[r2SCAN for the defects, against the other code's G0W0 band edges] Rb2GaAlSn4 (Cc): p-type Fermi-level pinning energy relative to the G₀W₀ valence band maximum = 0.64 eV
[r2SCAN for the defects, against the other code's G0W0 band edges] Y4Zr3O12 (P-1): p-type Fermi-level pinning energy relative to the G₀W₀ valence band maximum = 2.24 eV, n-type pinning energy below the G0W0 conduction band minimum = 1.11 eV